Calculated properties

Crystal, Symmetry, Case, Theory, Remark, Result, expt.
Pb5S2SeTe2, I4mm, at 2 GPa, PBEsol, -, V/N 28.5 Å³/atom, -
V3Rh3Co2, Immm, at 12 GPa, r²SCAN, -, net magnetic moment μ 0.23 μB per atom, -
Sr₂Ni₂As₂N, C2/m, -, r²SCAN, -, lattice parameter a 11.59 Å; unit-cell edge length b 3.969 Å; cell length c 7.051 Å; mass per unit volume 5.740 g/cm³; average nearest-neighbor distance ⟨d_NN⟩ 2.207 Å; lattice parameter β (conventional cell) 125.5 deg, -
Ni2In-type Mn₂Sn, -, spins alternating (11-20) planes, r2SCAN-L, -, density of states within about 0.4 eV of the Fermi energy 0.865 states/eV per atom; highest spin moment of any atom 3.171 μB, -
Fe₃Ge, Fm3̄m, -, SCAN+rVV10, doubtful, ΔH_f -0.15 eV/atom, -
LaYO3, P-6m2, +1.6% biaxial strain in the (0001) plane, HSE06, -, calculated bandgap energy 3.18 eV, -
Cs₃K₂AgSb₂, R3̄m, "-3.6% biaxial strain in the (10-10) plane, other dimensions held", r²SCAN, -, E_strain 15.75 meV per atom; mean in-plane stress σ_∥ (positive = tensile) -1.758 GPa, -
Y₂TaNbPb₂, P4̄m2, -, HSE06, -, bulk elastic modulus 96 GPa, -
FeSnPb, Ima2, -, PET-OMat-S (machine-learned potential), -, bulk elastic modulus 57 GPa, -
O, P4₂/mnm, at 8 GPa, HSE06+D3, -, optical absorption threshold at 10 per micron 7.629 eV; optical reflectance for 589 nm light 3.702 %; index of refraction at 589 nm 1.476; Im(ñ) at 589 nm 0.000; index of refraction at 193 nm 1.662; Im(ñ) at 193 nm 0.000, O2 (solid) at ambient pressure: refractive index 1.25 (4 K)
Hg₃S₂Se, P6₃mc, on the lattice of Cd3S2Se, HSE06, -, calculated bandgap energy 0.17 eV, -
ZrTi₂MoZn₂, Cmmm, -, r2SCAN+SOC, -, density of states within about 0.2 eV of the Fermi energy 0.851 states/eV per atom, -
Si4GeSSe9, Cm, -, r2SCAN+D3(BJ), -, average Si-site bond length (6 nearest neighbors) 2.446 Å, -
Sc4SbS3, Pmm2, -, r²SCAN, -, ΔH_f -1.78 eV/atom, -
In3Al4As4Bi3, R3m, -, PET-OMat-S (machine-learned potential), -, V/N 30.2 Å³/atom, -
NaAgTlAlS₄, I4̄, -, mBJ, -, harmonic average of the effective mass of holes over crystal directions 1.815 m0, -
ilmenite-type CaSnO₃, -, -, PBEsol, -, median photon energy of the optical transitions 8.513 eV, -
CaCoSb₂, P4/nmm, -, SevenNet-0 (machine-learned potential), -, lowest zone-centre optic mode frequency (negative when imaginary) -44.31 cm⁻¹, -
CrVO₄, Cmmm, -, r²SCAN, doubtful, net magnetic moment μ 0.50 μB per atom, -
TiMoNi₄Ag₂, P4̄m2, -, SevenNet-0 (machine-learned potential), -, lowest zone-centre optic mode frequency (negative when imaginary) 80.68 cm⁻¹, -
Zn₄TeSSe₂, Cm, -1.2% uniaxial strain along [010], PET-OMat-S (machine-learned potential), -, E_strain 0.834 meV per atom; tension-positive uniaxial stress -0.913 GPa, -
Ba₄Cu₈SnBiAs₆, I4̄2m, -, PET-OMat-S (machine-learned potential), -, ΔH_f -0.46 eV/atom, -
WAs, P4/nmm, on the lattice of WSi, HSE06, -, density of states within about 0.2 eV of the Fermi energy 0.310 states/eV per atom; avg. Fermi velocity v_F 8.862 10⁵ m/s, -
AgNi2InSb, P3m1, -, PBEsol, -, V/N 16.7 Å³/atom, -